Simulation summary

* ClLaS (P4/nmm, No. 129): r2SCAN+rVV10 electrons per atom (filled shells, La 5d) 1.6, electrons per atom (filled shells, La 4f) 0.2, band centre from the valence band top (filled shells, La 4f) -1.33 eV, electrons per atom (filled shells, S 3p) 4.7, band centre from the valence band top (filled shells, S 3p) -1.42 eV, electrons per atom (filled shells, Cl 3p) 5.5
* Y<sub>2</sub>AgAuO<sub>4</sub> (yttrium silver gold oxide) (P-6m2, No. 187): r2SCAN energy above hull 51 meV/atom, cohesive energy 5.70 eV/atom, density 6.88 g/cm³, formation energy with spin-orbit coupling -2.457 eV/atom